| Formula | Functional | Remark | Result | lab value |
|---|---|---|---|---|
| β-Al1.5In0.5O3/β-Al0.5In0.25Ga1.25O3 heterojunction, coherently strained to (−201)-oriented β-Al1.5In0.5O3 | a dielectric-dependent hybrid with spin–orbit coupling | this method failed a lab check: barrier for holes | VBO (β-Al1.5In0.5O3 − β-Al0.5In0.25Ga1.25O3) -0.208 eV | - |
| tetragonal CuGaSe2(110) on chalcopyrite MgGeP2(110) | r2SCAN+rVV10 with dielectric-dependent hybrid r2SCAN band edges | not checked against measurements | VBO (CuGaSe2 − MgGeP2) 0.56 eV; CBO (CuGaSe2 − MgGeP2) -0.38 eV | - |
| Ni(111)/CaF2(111) interface | r2SCAN+rVV10 | this method failed a lab check: a work of adhesion's change between two substrates | separation work 0.53 J/m2; metal–substrate work of adhesion Wa (not exceeding 2σ_metal) 0.53 J/m2; equilibrium contact angle 142 deg | - |
| VN on AlN(000-1) | r2SCAN with HSE06 band edges | this method failed its lab check | n-type Schottky barrier 3.11 eV; p-type Schottky barrier 2.50 eV | - |
| Pt(110)/ML MoS2 contact | r2SCAN+rVV10 | - | unrelaxed work of separation W_sep 1.820 J/m2; interlayer distance 2.172 Å; contact work function 5.407 eV; vacuum level shift on adding the 2D layer -0.368 eV | - |
| Nb(110)/PtCoO2(01−12) interface | r2SCAN+rVV10 | this method failed its lab check | separation work 3.94 J/m2; metal–substrate work of adhesion Wa (not exceeding 2σ_metal) 3.94 J/m2; equilibrium contact angle 54 deg | - |
| Pbcn W2C(010) on P6/mmm FeSn(10-10) | r2SCAN+rVV10 | - | ideal work of separation (W_sep) 3.63 J/m2; minimum distance across the interface d_min 2.04 Å; ΔΦ (W2C relative to FeSn) 0.52 eV | - |
| β-Ta2N(0001) grown on monoclinic La2Si2O7(001) | r2SCAN+rVV10 | this method failed a lab check: work of separation | ideal work of separation (W_sep) 1.97 J/m2 | - |
| trigonal Ge2Sb2Te5(0001) grown on SiC(110) (F-43m) | r2SCAN+rVV10 | - | ideal work of separation (W_sep) 0.91 J/m2; minimum distance across the interface d_min 2.19 Å; interface dipole Δ -0.56 eV | - |
| V2AlC contact to Ga2AsSb(001) | r2SCAN with HSE06 band edges | this method failed its lab check | n-type Schottky barrier -0.04 eV; p-type Schottky barrier 0.45 eV | - |
| Ti contact to 4H-SiC(000-1) | r2SCAN with HSE06 band edges | this method failed its lab check | n-type Schottky barrier 0.65 eV; p-type Schottky barrier 2.48 eV | Ti on SiC (4H): Schottky barrier for electrons 1.16 eV ((000-1) face, n-type, I-V), Schottky barrier for holes 1.94 eV (1.2e+16 carriers per cm³, 300 K, p-type, I-V) |
| Pd2Si contact to AlSb(110) | r2SCAN with HSE06 band edges | this method failed a lab check: a barrier's change between two contacts on one III–V crystal; this method failed a lab check: a barrier's change between two nitrides or other such compounds on Si or Ge | n-type Schottky barrier 1.01 eV; p-type Schottky barrier 0.57 eV | - |
| cubic V3Sn(111) grown on trigonal Pd3P2S8(0001) | r2SCAN+rVV10 | this method failed a lab check: work of separation | ideal work of separation (W_sep) 3.24 J/m2 | - |
| P-3m1 Ta2C(01-11) on Pnma Ni2Si(100) | r2SCAN+rVV10 | - | ideal work of separation (W_sep) 3.99 J/m2; minimum distance across the interface d_min 1.83 Å; ΔΦ (Ta2C relative to Ni2Si) -0.02 eV | - |
| TiSi2(010) (Fddd) on top of orthorhombic Ag2SO4(111) | r2SCAN+rVV10 with HSE06 band edges | this method failed a lab check: a barrier's change between two metals on one substrate | n-type Schottky barrier 0.56 eV; p-type Schottky barrier 2.60 eV | - |
| Sn contact to O-terminated diamond(110) | r2SCAN | - | interfacial energy 0.61 J/m2 | - |
| NbGa3 contact to ZnSe(110) | r2SCAN with HSE06 band edges | this method failed its lab check | n-type Schottky barrier 0.99 eV; p-type Schottky barrier 1.30 eV | - |
| Pd(001)/Si2N2O(110) interface | r2SCAN+rVV10 with HSE06 band edges | - | n-type Schottky barrier 4.44 eV | - |
| cubic PbSe(110) grown on rhombohedral RbDyS2(10-14) | r2SCAN+rVV10 | - | ideal work of separation (W_sep) 0.47 J/m2; minimum distance across the interface d_min 2.92 Å; interface dipole Δ 0.69 eV | - |
| tetragonal SnO(001) grown on cubic InP(100) | r2SCAN+rVV10 | - | minimum distance across the interface d_min 2.39 Å | - |
| Mg(0001)/Pb-ended PbTiO3(100) interface | r2SCAN+rVV10 with HSE06 band edges | - | n-type Schottky barrier 0.55 eV | - |
| Fe(110) on Si3N4(10−10) (β-silicon nitride structure) | r2SCAN+rVV10 | - | interfacial distance 1.76 Å | - |
| BePd on Ge(110) | r2SCAN | - | interfacial energy 0.78 J/m2 | - |
| cubic PtSn2(111) grown on H-phase Ti2AlN(0001) | r2SCAN+rVV10 | - | ideal work of separation (W_sep) 2.95 J/m2; minimum distance across the interface d_min 2.67 Å; ΔΦ (PtSn2 relative to Ti2AlN) -0.55 eV | - |